Calculations on AlBiO3 (space group R-3) with r2SCAN+D4 yield a lowest optical phonon at the zone centre (negative if imaginary) of 110.7 cm⁻¹.
With GFN1-xTB (tight binding), we obtain for C (space group Fd-3m) (+2% biaxial strain in the (001) plane) an energy relative to the unstrained cell of 16.08 meV/atom and a mean in-plane stress, positive in tension of 22.50 GPa.